InGaZnO4 (IGZO) [P2/m, #10], pair made of F in an interstitial position and Al on the Ga site, ordered cations, spin moment of 3 μB in the +2 charge state and 2 μB in the +1 charge state / HISS (remark: the same atoms are lower as another defect; this method missed its lab check) / (2+/+) charge transition level above the VBM: 0.55 eV / (2+/+) charge transition level below the CBM: 3.50 eV
ferroelectric lithium niobate, Re on the Li site / HSE (remark: spin-orbit coupling matters here, and is left out; less sure for a partly filled d or f shell; an unsure finite-size correction; the host's gap is unsure) / (6+/5+) charge transition level above the VBM: 1.99 eV / (6+/5+) charge transition level below the CBM: 3.14 eV
ordered ZnSe0.25S0.75 [P-43m, #215], Bi on the S site, atomically ordered alloy / HSE (remark: spin-orbit coupling matters here, and is left out; the host's gap may be too narrow; not checked against measurements) / (2+/+) charge transition level above the VBM: 0.40 eV / (2+/+) charge transition level below the CBM: 2.63 eV / (+/0) charge transition level above the VBM: 1.11 eV / (+/0) charge transition level below the CBM: 1.92 eV / (0/−) charge transition level above the VBM: 1.63 eV / (0/−) charge transition level below the CBM: 1.40 eV
Dy2O3 [Ia-3], interstitial Au / DD-RSH-CAM (remark: a lower state may be missing; spin-orbit coupling matters here, and is left out; the carriers may be the host's own; less sure for a partly filled d or f shell; a charge may not be stable; the host's gap may be too wide; this method missed its lab check) / (4+/3+) charge transition level above the VBM: 0.88 eV / (4+/3+) charge transition level below the CBM: 5.84 eV / (3+/2+) charge transition level above the VBM: 1.99 eV / (3+/2+) charge transition level below the CBM: 4.74 eV / (2+/+) charge transition level above the VBM: 2.07 eV / (2+/+) charge transition level below the CBM: 4.66 eV
rhombohedral LaAlO3 [R-3c], Bi on Al's site / r2SCAN with HSE06 band edges (remark: spin-orbit coupling matters here, and is left out; r2SCAN misplaces the host's 4f levels; the host's gap may be too narrow) / (2+/0) charge transition level above the VBM: 2.88 eV / (2+/0) charge transition level below the CBM: 2.44 eV
wurtzite BeO [P63mc], B on Be's site, net spin 1 μB at charge -2 and 0 μB at charge -3, in a metastable form at charge -2 / r²SCAN (remark: one charge is never the lowest (negative U); this method missed its lab check) / (2−/3−) charge transition level above the VBM: 7.19 eV / (2−/3−) charge transition level below the CBM: 1.37 eV
ordered GeSe0.25S0.75 [P-1, #2], O in an interstitial position, atomically ordered alloy / r2SCAN+rVV10 with HSE06 band edges (remark: a lower state may be missing) / (0/2−) charge transition level above the VBM: 1.03 eV / (0/2−) charge transition level below the CBM: 0.59 eV
Si (silicon), pair made of Mn in an interstitial position and substitutional Au, N↑ − N↓ equivalent to 4 μB at q = 0 and 5 μB at q = -1 / HSE / (0/−) charge transition level above the VBM: 0.82 eV / (0/−) charge transition level below the CBM: 0.32 eV
cubic zinc sulfide, Ni on the Zn site / HSE (remark: less sure for a partly filled d or f shell; the host's gap may be too narrow; this method missed its lab check) / (0/−) charge transition level above the VBM: 2.29 eV / (0/−) charge transition level below the CBM: 1.09 eV [experiment: ZnS (phase not stated): defect level above the valence band 2.48 eV (for Ni, single acceptor (0/-))]
C-type lanthanum oxide, W on the La site, at the 24d position, 6 × O at ⟨d⟩ = 2.45 Å / r2SCAN with HSE06 band edges (remark: spin-orbit coupling matters here, and is left out; less sure for a partly filled d or f shell; r2SCAN misplaces the host's 4f levels; a charge may not be stable; the host's gap may be too narrow) / (−/2−) charge transition level above the VBM: 4.65 eV / (−/2−) charge transition level below the CBM: 0.28 eV
4H-silicon carbide [P6_3mc, #186], pair made of a missing Si atom and C on the Si site, first defect on the hexagonal (h) and second on the cubic (k) Si site, net magnetic moment 3 μB when the charge is -1 and 2 μB when it is -2 / HSE (remark: the spin is unsure) / (−/2−) charge transition level above the VBM: 2.39 eV / (−/2−) charge transition level below the CBM: 0.75 eV
CH-substituted 1T-ZrS2 single layer, CH on the S sublattice, free-standing / r2SCAN+rVV10 (remark: one charge is never the lowest in HSE06 (negative U); such values missed their lab check) / (+/0) charge transition level above the VBM: 0.86 eV / (+/0) charge transition level below the CBM: 0.68 eV / ε(+1/0) vs. vacuum: -5.94 eV / (0/−) charge transition level above the VBM: 0.28 eV / (0/−) charge transition level below the CBM: 1.26 eV / ε(0/-1) vs. vacuum: -6.52 eV
C on S's site beside C on S's site in the same plane in free-standing monolayer 2H-WS2 / r2SCAN+rVV10+SOC (remark: such values missed their lab check) / (0/−) charge transition level above the VBM: 0.91 eV / (0/−) charge transition level below the CBM: 0.80 eV / ε(0/-1) vs. vacuum: -4.81 eV / (−/2−) charge transition level above the VBM: 2.11 eV / (−/2−) charge transition level below the CBM: -0.40 eV / ε(-1/-2) vs. vacuum: -3.61 eV
beta-silicon nitride [P6_3/m, #176], Fe in an interstitial position, ground-state structure at each charge state q / HSE (remark: not checked against measurements) / (2+/+) charge transition level above the VBM: 1.45 eV / ∂(ε(+2/+1) − E_VBM)/∂P: -2 meV/GPa / d(EC − ET)/dp, +2/+1 level: 16 meV/GPa
an extra Ag atom in amorphous GeSe2, mean over cells' lowest sites / r2SCAN+rVV10 on r2SCAN geometries (remark: not checked against measurements; a learned potential made the glass; the guest binds to a flaw of the glass in some cells; a charge between them is left out, as it didn't stay on the guest) / (+/−) charge transition level above the VBM: 0.46 eV
monoclinic hafnium oxide [P2_1/c, #14], pair made of a missing O atom and Sr on the Hf site, ground-state structure at each charge state q / r²SCAN (remark: not checked against measurements) / (0/−) charge transition level above the VBM: 3.55 eV / ∂(ε(0/-1) − E_VBM)/∂P: 2 meV/GPa / d(EC − ET)/dp, 0/-1 level: 3 meV/GPa
Si2CN4 (silicon carbodiimide nitride) [Aea2, #41], Co on the Si site / DD-RSH-CAM (remark: less sure for a partly filled d or f shell; this method missed its lab check) / (+/0) charge transition level above the VBM: 1.06 eV / (+/0) charge transition level below the CBM: 6.40 eV / (0/−) charge transition level above the VBM: 1.67 eV / (0/−) charge transition level below the CBM: 5.79 eV / (−/2−) charge transition level above the VBM: 3.52 eV / (−/2−) charge transition level below the CBM: 3.93 eV
α-quartz silica [P3_221, #154], pair made of As on the Si site and Al on the Si site, N↑ − N↓ equivalent to 1 μB at q = +1 and 0 μB at q = 0 / r²SCAN (remark: this method missed its lab check) / (+/0) charge transition level above the VBM: 0.01 eV / (+/0) charge transition level below the CBM: 6.59 eV
zircon-type ZrSiO4, pair made of P on the Si site and N on the O site, ground-state structure at each charge state q / r²SCAN (remark: not checked against measurements) / (+/0) charge transition level above the VBM: 0.92 eV / ∂(ε(+1/0) − E_VBM)/∂P: -6 meV/GPa / d(EC − ET)/dp, +1/0 level: 33 meV/GPa
cubic boron arsenide, Sr on the B site / HSE (remark: not converged with the cell's size; not checked against measurements) / (+/0) charge transition level above the VBM: 0.37 eV / (+/0) charge transition level below the CBM: 1.46 eV
ordered AlSb0.125As0.875 [F-43m, #216], N in an interstitial position, atomically ordered alloy / G0W0@r2SCAN + r2SCAN relaxation energies (remark: a lower state may be missing; not converged with the cell's size; not checked against measurements) / (+/0) charge transition level above the VBM: 0.41 eV
P_Cl point defect in suspended monolayer BiOCl / HSE (remark: the same atoms are lower as another defect; one charge is never the lowest in HSE06 (negative U); such values missed their lab check) / (0/−) charge transition level above the VBM: 2.26 eV / (0/−) charge transition level below the CBM: 1.51 eV / ε(0/-1) vs. vacuum: -5.92 eV
ordered Ga0.75Al0.25P [P-43m, #215], Bi on the Ga site, atomically ordered alloy / G0W0@r2SCAN + r2SCAN relaxation energies (remark: spin-orbit coupling matters here, and is left out; not converged with the cell's size; not checked against measurements) / (2+/+) charge transition level above the VBM: 0.61 eV / (+/0) charge transition level above the VBM: 1.15 eV
extra Rh atom in organosilicate glass (SiCOH) with CH2 as a quarter of its bridges, averaged over the lowest-energy site in each cell / PBEsol on r2SCAN geometries (remark: not checked against measurements; the glass is a bond-switching model) / (0/−) charge transition level above the VBM: 2.78 eV
Ge (germanium), pair made of substitutional P and substitutional C, N↑ − N↓ equivalent to 1 μB at q = 0 and 0 μB at q = -1 / HISS (remark: the pair isn't bound at some charges; this method missed its lab check) / (0/−) charge transition level above the VBM: 0.85 eV / (0/−) charge transition level below the CBM: 0.22 eV
single interstitial Mo atom in a-Ga2O3, averaged over the lowest-energy site in each cell / DD-PBE0 on r2SCAN geometries (remark: not checked against measurements; a learned potential made the glass; charge or spin leaves the guest in some cells; an electronic state is unsure; this method may prefer other sites) / (5+/3+) charge transition level above the VBM: 2.76 eV
ordered Ga0.875Al0.125As [F-43m, #216], Pt on the Ga site, ordered-alloy cell, site 4a, As coordination number 4, mean interatomic distance to these As atoms 2.46 Å / HSE (remark: spin-orbit coupling matters here, and is left out; less sure for a partly filled d or f shell; a charge may not be stable) / (−/2−) charge transition level above the VBM: 1.25 eV / (−/2−) charge transition level below the CBM: 0.23 eV
cubic Y2O3 [Ia-3], N on O's site, net spin 2 μB at charge +3 and 1 μB at charge +2 / HISS (remark: it has rearranged away from the named sites; one charge is never the lowest (negative U); this method missed its lab check) / (3+/2+) charge transition level above the VBM: 1.68 eV / (3+/2+) charge transition level below the CBM: 4.74 eV
theta-alumina, Si on the Al site, Al site surrounded by 4 O atoms averaging 1.77 Å away, m_tot(q = 0) = 1 μB, m_tot(q = -1) = 0 μB / DD-r2SCAN (remark: one charge is never the lowest (negative U)) / (0/−) charge transition level above the VBM: 7.55 eV / (0/−) charge transition level below the CBM: 1.10 eV
rutile tin dioxide [P4_2/mnm, #136], Hg on the Sn site, ground-state structure at each charge state q / r²SCAN (remark: one charge would lose its carrier to a band; not checked against measurements) / (+/0) charge transition level above the VBM: -0.02 eV / ∂(ε(+1/0) − E_VBM)/∂P: 21 meV/GPa / d(EC − ET)/dp, +1/0 level: 33 meV/GPa
cubic scandium oxide, pair made of N on the O site and Mg on the Sc site, ground-state structure at each charge state q / r²SCAN (remark: not checked against measurements) / (3+/2+) charge transition level above the VBM: 0.36 eV / ∂(ε(+3/+2) − E_VBM)/∂P: -17 meV/GPa / d(EC − ET)/dp, +3/+2 level: 26 meV/GPa
rutile titanium dioxide [P4_2/mnm, #136], Au on the Ti site, N↑ − N↓ equivalent to 0 μB at q = -1 and 1 μB at q = -2 / r²SCAN (remark: depends on the cell's size; a lower state was found; this method missed its lab check) / (−/2−) charge transition level above the VBM: 1.62 eV / (−/2−) charge transition level below the CBM: 0.60 eV